First-principles data

formula & space group & functional & result \\
\hline
Ca₂GePd₃ & R3̄m, no. 166 & DFT (r2SCAN) & average volume per atom 18.7 Å³/atom \\
K2AgMnBr6 & P21/c & r2SCAN+U+rVV10 & n(Br 4p) per atom summed over filled states 5.6; mean energy of the filled bromine 4p states measured from the Fermi level -2.09 eV \\
Cl₂O₈Se₂Sr₂ & C2/m, no. 12 & DFT (r2SCAN) & band gap Eg neglecting spin-orbit coupling (r2SCAN) 2.71 eV \\
AlCHfTa & P6̄m2, no. 187 & DFT (r2SCAN) & C11 344 GPa; C12 88.7 GPa; C13 108 GPa; C33 298 GPa; C44 138 GPa \\